Computed values

Task: estimate the r²SCAN+rVV10 result for a cubic InSb(110)/orthorhombic perovskite YScO3(001) junction.
Answer: W_sep 0.79 J m⁻², minimum atom–atom distance between film and substrate 2.12 angstrom and potential step due to the interface dipole 0.82 eV

Task: estimate the r²SCAN with HSE06 band edges result for Ge(001) contacted by RuGa (remark: this method failed its lab check).
Answer: Schottky barrier height for electrons 0.67 eV and Schottky barrier height for holes -0.01 eV

Task: estimate the r²SCAN result for 6H-SiC(0001) contacted by CaGe2.
Answer: energy per unit interface area 1.44 J m⁻²

Task: estimate the r²SCAN+rVV10 result for a mullite-type Bi2Al4O9(100)/cubic InSb(110) junction.
Answer: W_sep 0.16 J m⁻², minimum atom–atom distance between film and substrate 3.46 angstrom and potential step due to the interface dipole -0.14 eV

Q: What does r²SCAN+rVV10 with HSE06 band edges give for Ru(0001) on Ca-ended CaZrO3(010) (orthorhombic perovskite structure)?
A: The Schottky barrier height for electrons is 2.11 eV.

Q: What does dielectric-dependent PBE0 give for a-Sc0.9Ga0.1O1.5 deposited on 4H-SiC (remark: a learned potential made the glass)?
A: The calculated insulator band gap is 5.910 eV.

Task: estimate the r²SCAN+rVV10 with HSE06 band edges result for Fd-3m Si(100) on Fm-3m CaSe(100).
Answer: hole barrier from Si into CaSe 1.61 eV and electron barrier from CaSe into Si -0.12 eV

Q: What does r²SCAN with HSE06 band edges give for Ni2Si on InAlP2(001) (remark: this method failed a lab check: a barrier's change between two contacts on one III–V crystal; this method failed a lab check: a barrier's change between two nitrides or other such compounds on Si or Ge)?
A: The Schottky barrier height for electrons is 1.19 eV and the Schottky barrier height for holes is 1.04 eV.

Task: estimate the r²SCAN+rVV10 with dielectric-dependent hybrid r²SCAN band edges result for tetragonal CuGaSe2(110) with a cubic AlP(110) overlayer (remark: this method missed its lab check).
Answer: electron barrier from CuGaSe2 into AlP 0.31 eV

Q: What does r²SCAN+rVV10 give for a C-type Tm2O3(110)/cubic PbSe(110) junction?
A: The W_sep is 0.77 J m⁻², the minimum atom–atom distance between film and substrate is 2.27 angstrom and the potential step due to the interface dipole is -1.03 eV.

Task: estimate the HSE06+SOC result for the InxGa1−xAs (x = 0.0625)/AlxGa1−xAs (x = 0.8125) interface, coherently strained to (001)-oriented GaAs.
Answer: electron barrier from In0.0625Ga0.9375As into Al0.8125Ga0.1875As 0.276 eV, hole barrier from In0.0625Ga0.9375As into Al0.8125Ga0.1875As 0.500 eV, calculated E_g(In0.0625Ga0.9375As) 1.191 eV and calculated E_g(Al0.8125Ga0.1875As) 1.967 eV

Task: estimate the r²SCAN+rVV10 with HSE06 band edges result for the Mg(0001)/Na2O(111) interface.
Answer: Schottky barrier height for electrons 2.47 eV

Q: What does r²SCAN+rVV10 give for the Nb(110)/HfN(001) interface?
A: The W_sep is 3.18 J m⁻², the work of adhesion (lesser of the work of separation and twice the metal surface energy) is 3.18 J m⁻², the Young contact angle θ_Y is 74 deg and the equilibrium interface separation d_eq is 2.23 angstrom.

Q: What does r²SCAN+rVV10 with HSE06 band edges give for a CrSi2-type TaGe2(0001) contact to rhombohedral Ca2PI(0001) (remark: this method failed a lab check: a barrier's change between two metals on one substrate)?
A: The Schottky barrier height for electrons is 0.53 eV and the Schottky barrier height for holes is 1.80 eV.

Q: What does r²SCAN with HSE06 band edges give for HfSi2 on Si(001), with segregated Ag (remark: this method failed its lab check)?
A: The Schottky barrier height for electrons is 0.17 eV and the Schottky barrier height for holes is 0.95 eV.

Task: estimate the r²SCAN+rVV10 with HSE06 band edges result for a tetragonal Ti5Si4(100) contact to TiO2(110) [P4_2/mnm] (remark: this method failed a lab check: a barrier's change between two metals on one substrate).
Answer: Schottky barrier height for electrons 0.39 eV and Schottky barrier height for holes 2.98 eV

Q: What does HSE06+SOC give for the Cd0.8125Mg0.1875S0.75Se0.25/HgxCd1−xS (x = 0.6875) interface, coherently strained to (001)-oriented InP?
A: The electron barrier from Cd0.8125Mg0.1875S0.75Se0.25 into Hg0.6875Cd0.3125S is -0.986 eV, the hole barrier from Cd0.8125Mg0.1875S0.75Se0.25 into Hg0.6875Cd0.3125S is -0.428 eV, the calculated E_g(Cd0.8125Mg0.1875S0.75Se0.25) is 2.227 eV and the calculated E_g(Hg0.6875Cd0.3125S) is 0.813 eV.

Q: What does HSE give for Zr dopant on the interfacial Ni site of the NiSi(101)/Si(111) contact (1.95·10¹⁴ at./cm²) (remark: another sort of site lies lower; a lone dopant may differ; an idealized interface; the same calculation in r2SCAN failed its lab check)?
A: The segregation energy from bulk NiSi is -2.39 eV and the dopant-induced shift of the electron Schottky barrier is 0.09 eV.

Q: What does r²SCAN give for Bi in place of Ge or Si at the interface of Si0.5Ge0.5 on Ge(001) (0.78×10¹⁴ per cm²) (remark: the alloy is an ordered stand-in)?
A: The segregation energy from bulk Ge is -0.06 eV and the segregation energy from bulk Si0.5Ge0.5 is 0.03 eV.

Q: What does r²SCAN+rVV10 with HSE06 band edges give for orthorhombic YF3(101) with a rhombohedral MgAl2Se4(0001) overlayer?
A: The hole barrier from MgAl2Se4 into YF3 is 5.13 eV and the electron barrier from YF3 into MgAl2Se4 is -3.22 eV.

Q: What does r²SCAN+rVV10 give for Fd-3m Si(100) on P-62m SrP(10-10)?
A: The W_sep is 1.81 J m⁻², the minimum atom–atom distance between film and substrate is 2.26 angstrom and the potential step due to the interface dipole is 1.87 eV.

Task: estimate the r²SCAN result for WN on 3C-SiC(110).
Answer: energy per unit interface area -0.13 J m⁻²

Task: estimate the r²SCAN with hybrid band edges result for amorphous Zr0.6Si0.4O2 on monolayer WSe2 (remark: a learned potential made the glass; this method failed its lab check).
Answer: CBO (Zr0.6Si0.4O2 relative to WSe2) 1.179 eV and VBO (barrier for holes) 3.785 eV

Q: What does r²SCAN+rVV10 give for Pnma Sb2Se3(100) on F-43m InAs(100)?
A: The W_sep is 0.29 J m⁻², the minimum atom–atom distance between film and substrate is 2.83 angstrom and the potential step due to the interface dipole is -0.34 eV.

Task: estimate the r²SCAN with hybrid band edges result for a-Ga0.9Ti0.1O1.55 deposited on InAlAs2 (remark: a learned potential made the glass; this method failed its lab check).
Answer: CBO (Ga0.9Ti0.1O1.55 relative to InAlAs2) 0.119 eV and VBO (barrier for holes) 3.359 eV

Q: What does r²SCAN with HSE06 band edges give for AlP(001) contacted by V2Ga5 (remark: this method failed its lab check)?
A: The Schottky barrier height for electrons is 0.64 eV and the Schottky barrier height for holes is 1.62 eV.

Q: What does r²SCAN+rVV10 give for a cubic GaP(110)/cubic ThO2(110) junction?
A: The W_sep is 1.46 J m⁻², the minimum atom–atom distance between film and substrate is 1.94 angstrom and the potential step due to the interface dipole is 2.94 eV.

Task: estimate the HSE result for tetragonal Si3Ge(112) [diamond structure (110)] with a cubic ZnSe(110) overlayer (remark: not checked against measurements).
Answer: hole barrier from ZnSe into Si3Ge -1.25 eV and electron barrier from Si3Ge into ZnSe 0.25 eV

Q: What does r²SCAN+rVV10 give for the Na(110)/Mo-terminated Mo3Si(001) interface?
A: The W_sep is 1.31 J m⁻², the work of adhesion (lesser of the work of separation and twice the metal surface energy) is 0.53 J m⁻², the Young contact angle θ_Y is 0 deg and the equilibrium interface separation d_eq is 2.07 angstrom.

Task: estimate the r²SCAN+rVV10 with HSE06 band edges result for the Pb(111)/diamond-structured C(111) interface.
Answer: Schottky barrier height for electrons 3.80 eV

Task: estimate the r²SCAN with HSE06's opening result for amorphous SiO2/largely crystalline HfO2 with an oxide layer of 75% Mo and 25% In (remark: a learned potential made the glass).
Answer: calculated band gap of the slab 3.125 eV

Task: estimate the r²SCAN+rVV10 with HSE06 band edges result for the Ru(0001)/MgF2(110) interface.
Answer: Schottky barrier height for electrons 3.16 eV